With r²SCAN, we obtain for substitutional B at a Si dangling-bond site back-bonded to three N atoms near the SiO2/Si3N4 interface (6.8 Å from interface 1 on the amorphous Si3N4 side) (remark: one site in one model; shallow levels aren't counted) a lowest-formation-energy charge state with the Fermi level at the valence band edge of amorphous Si3N4 of 0.00 e and a thermodynamically stable charge state for EF at the a-Si3N4 CBM of -2 e.